DFT-r2SCAN gives Fe2Li6CuAg (Cm) an enthalpy of formation of 0.13 eV/atom.

DFT-HSE06 gives Mg2HfZrN4 (P2/m) an enthalpy of formation of -1.50 eV/atom.

DFT-r2SCAN predicts that CuAgSe3 (C2) has a D_calc of 6.253 g/cm³, an average nearest-neighbour interatomic distance of 2.474 Å, a cell parameter a of 13.71 Å, a b of 4.014 Å, a c-axis length of 9.737 Å and a β angle of the conventional unit cell of 125.9 deg.

LC-ωPBE gives PrSeCl (P4/nmm) a net spin moment of 0.67 μB/atom.